DFT results

HSE06 gives InRbCs$_{2}$F$_{6}$ in Fm$\bar{3}$m, No. 225 a computed band gap E$_{g}$ of 7.6 eV.